Calculated properties

Compound & Case & Functional & Remark & Result \\
\hline
Ru(0001), with a quarter layer of O in hcp hollows (2×2) & surface Ru atom (bonded to H, O and 9 Ru, and to B of the adsorbate; 1.0 Å below the adsorbate-free surface's top heavy atom; one of 2 alike) beside reacted B2H6 (split into B2H5 (on Ru) and H (on Ru)), coverage 0.99 per nm² & PBEsol ΔSCF on r2SCAN+rVV10 geometries & its lab check passed, but had no case like this; other products may be lower & Fermi-referenced Ru 3d5/2 XPS binding energy calibrated to a single measured peak 280.24 eV; binding energy offset of the ruthenium 3d5/2 photoemission peak from the substrate's own peak 0.24 eV \\
RuAl(110) (clean surface) & surface Ru atom (bonded to 6 Al and 4 Ru, and to O of the adsorbate; level with the adsorbate-free surface's top heavy atom) beside intact adsorbed Ti(OMe)4, surface coverage 1.00 nm⁻² & PBEsol ΔSCF on r2SCAN+rVV10 geometries & its lab check passed, but had no case like this; its calibration, in a metal, may not carry over & Fermi-referenced Ru 3d5/2 XPS binding energy calibrated to a single measured peak 278.86 eV \\